SnGaAu₃(0 1 0) slab in P2₁/m, 6.3 Å film
functional: WC
remark: doubtful: it includes the strain energy of another functional's geometry
surface energy: 0.95 J/m^2

RuPdF₆ in R3̄
functional: SevenNet-l3i5 (machine-learned potential)
stiffness matrix element C44: 29.80 GPa
ν_VRH: 0.178
speed of sound (longitudinal, polycrystalline): 2.991 km s⁻¹
transverse wave speed cT in a polycrystalline solid: 1.872 km s⁻¹
ΘD (elastic): 255.3 K

CaCoNi2Ga4 in R-3m, (11-20) surface, 4.0 Å film
functional: HSE06
work function φ: 4.08 eV

PdTiPt₂SiGe in P4mm
functional: r2SCAN
N(E) within ~0.4 eV of EF: 0.617 states/eV per atom
enthalpy of mixing ΔH_mix from the P4mm end members Pt₂Pd₂SiGe and Pt₂Ti₂SiGe: 123.7 meV/atom

L12 Pd₃V, molybdenum-on-vanadium substitution, 25% Mo
functional: PBEsol
net magnetic moment of the simulation cell (spin only): 5.546 μB
maximum atom-resolved spin moment: 1.589 μB

Cd₂KF₅ in Immm, neutral fluorine vacancy defect (3-fold site), 32-atom cell
functional: HSE06
theoretical width of the largest electronic gap close to EF: 4.599 eV
theoretical gap between the highest occupied and lowest unoccupied levels: 0.000 eV

In₅P₂AsSb₂ in F222
functional: r²SCAN+rVV10
theoretical gap between the highest occupied and lowest unoccupied levels: 0.145 eV

AlCd₂AgTe₄ in I4̄2m, bismuth-on-tellurium substitution, 1 in 16
functional: PBEsol
remark: doubtful
substitution energy E_sub: 1.70 eV

AuPdSrSi₂(1 0 0) slab in I4̄m2, 6.5 Å film
functional: HISS
theoretical electronic band gap: 0.00 eV

CuLi₄NBr₂ in Immm
functional: PBEsol
bulk modulus B0: 37 GPa

Fe3AlGe, (10-11) film, about 8 Å thick (on the ordered crystal's own axes), with Zn for the outermost Al
functional: r2SCAN
N(E) within ~0.2 eV of EF: 0.616 states/eV per atom
electron spin polarization in an energy window around EF: -28.40 %
maximum atom-resolved spin moment: 2.840 μB

ReVMo₂Te₈ in Imm2
functional: rev-vdW-DF2
electron effective mass: 0.86 m0

PdHf₂H₂(1 0 1) slab in I4/mmm, 6.1 Å film
functional: r2SCAN
N(E) within ~0.2 eV of EF: 0.612 states/eV per atom

WAs₂(0 1 0) slab in C2/m, 6.6 Å film
functional: r2SCAN
avg. NN distance rNN: 2.542 angstrom
separation of the film's two opposite outermost atomic planes: 5.231 angstrom
shortest nearest-neighbor distance: 2.461 angstrom

VNbN₂ in P6̄m2, carbon-on-nitrogen substitution (next to 6 V), 1 in 24
functional: rVV10
N(E) within ~0.4 eV of EF: 0.375 states/eV per atom

Al₄CuIr₃ in P4/mmm, neutral nitrogen interstitial, 32-atom cell, from the pure elements
functional: r²SCAN+D3(BJ)-ATM
defect formation enthalpy ΔHf: 0.72 eV

Zn₆Ni₅Ir(0 1 0) slab in Cmmm, 12.2 Å film
functional: HSE12s
remark: doubtful: it includes the strain energy of another functional's geometry
surface energy: 1.61 J/m^2

CuCo₃ in R3̄m
functional: MEAM (force field)
remark: without LO-TO splitting
highest-frequency Γ mode without LO–TO splitting: 265 cm⁻¹

Sn₂RhLa₆ in P31m
functional: optPBE-vdW
N(E) within ~0.4 eV of EF: 1.307 states/eV per atom

Ba₅Sb₄(0 0 1) slab in Cmce, 13.5 Å film
functional: HSE06
CBM depth below vacuum: 1.62 eV

Cs5Br3I2 in C2/m, neutral F interstitial, 30-atom cell
functional: HSE06
net magnetic moment of the simulation cell (spin only): 1 μB
maximum atom-resolved spin moment: 0.217 μB

Pt₂TaSSe₅ in Cm
functional: HSE06+D3(BJ)
N(E) within ~0.2 eV of EF: 0.303 states/eV per atom

Sc₂Se₃ in R3̄m, isolated sheet, 1 layer
functional: vdW-DF
remark: doubtful: it includes the strain energy of another functional's geometry
formation energy per atom: -1.73 eV atom⁻¹

Al₅CuCo(112̄0) slab in R3m, 4.2 Å film
functional: optPBE-vdW
remark: doubtful
electron spin polarization in an energy window around EF: -31.28 %